## dissociative electron capture by gaseous RhF2(NH2) to give RhF(NH2) + F⁻
r2SCAN-D4//ωB97X-D3(BJ) results
remark: not checked against measurements; a ground state's spin is unsure
reaction threshold energy from thermochemistry at 0 K: 0.56 eV

## aqueous reaction of water with the SiGe model cluster Ge(GeH3)(SiH3)(OH)-SiH3 that breaks the Ge–Si bond, direct reaction in pure water with 3 more waters included explicitly, no intermediate adduct
ωB97M-V/SMD//B3LYP-D4 results
remark: this method missed its lab check; ωB97M-V's barriers for Ge and SiGe are far above those from measured etch rates
activation free energy at 25 °C (largest rise from the reactants or any earlier minimum): 165.8 kJ mol⁻¹
log₁₀(k_TST/s⁻¹) per bond (pure H₂O, 25 °C): -16.2

## tBuCOOH adsorbed on hydroxylated monoclinic HfO2(-111), with 2.3 terminal OH and 2.3 bridging OH per nm², not dissociated, surface concentration 0.76E14 cm-2
rev-vdW-DF2//r2SCAN+rVV10 results
remark: not checked against measurements; at best metastable, as a reacted form is lower in r2SCAN+rVV10
adsorbate binding energy E_b (more negative = stronger binding): -1.51 eV

## amorphous In-Ga-Zn oxide (In:Ga:Zn = 1:1:2), O atom (neighbours Ga at 1.85 Å (which has 4 O), In at 2.08 Å (5 O), In at 2.19 Å (4 O); 3.57 Å from the defect) at an O vacancy (charge 0; the missing O was bonded to 1 In, 1 Ga and 2 Zn; nearest metals Zn at 1.6 Å, In at 1.9 Å, Zn at 2.3 Å, Ga at 2.5 Å and Zn at 3.2 Å), 1 eV broadening, energy scale calibrated to ZnO's measured peak
LAK with a full core hole on r2SCAN geometries results
remark: not checked against measurements; a learned potential made the glass; it may ionize in a larger cell; includes a lasting rearrangement of the glass
σ_peak (O K-edge absorption, 1st of 3 peaks): 1.10 Mb
O K-edge XANES peak height (absolute cross section, 2nd of 3 peaks): 0.82 Mb
O K-edge XANES intensity at the top of peak 3 of 3 (as a cross section): 0.35 Mb